DFT results

Formula  System  Functional  Remark  Total in-plane IR intensity per cell (both components added) [km/mol]
OH-terminated α-cristobalite SiO2(101) with 4.9 single Si-OH groups per nm²  band of the O-H stretch of weakly hydrogen-bonded OH bonded to Si (one mode per cell) at the reacting site after the step O-HfCl3* + Me2NNH2 → O-HfCl2(NHNMe2)* + HCl (earlier: HfCl4 binds at O-H and loses Cl as HCl), 1.6 nm² cell  GGA-PBEsol  not checked against measurements; the product may have lower forms; rough, from few k-points  290